Computed values

| crystal | system | method | remark | C_Q(²H) [MHz] | electric-field-gradient (EFG) asymmetry η |
|---|---|---|---|---|---|
| amorphous InGaZnO4 of low density (4.75 g/cm³) | H atom (neighbours Ga at 1.63 Å (which has 3 O), In at 2.25 Å (5 O); nearest O at 2.64 and 2.67 Å) at an O vacancy holding one H (charge +1; as H on metal; the missing O was bonded to 2 Ga and 1 Zn; nearest metals Zn at 2.0 Å, Ga at 2.5 Å, Ga at 3.3 Å, In at 3.6 Å and In at 3.7 Å) | r²SCAN | such values missed their lab check, which had only other elements; a learned potential made the glass; includes a lasting rearrangement of the glass | 0.053 | 0.35 |